First-principles data

Within rev-vdW-DF2, atomic H adlayer on Cu(111) (supercell area of 0.9 nm²) is found to have an adlayer formation energy per adsorbate at 15.5/nm², with gas-phase H₂ as the reference state of -0.16 eV and an adlayer formation energy per adsorbate at 17.7/nm², with gas-phase H₂ as the reference state of -0.12 eV.

YCBr (space group C2/m) (r2SCAN structure, axes b < a < c) was studied in HSE06 + Boltzmann transport with a constant mean free path (remark: the same calculation in r2SCAN missed its lab check; without dispersion, so weakly bound layers or chains may lie too far apart; so anisotropic that a polycrystal's value can lie far from the mean; numerically unsure, as it hardly conducts in one direction), where its apparent charge-carrier density from the modulus of the mean Hall constant at 295 K equals 1.06 ×10²² cm⁻³.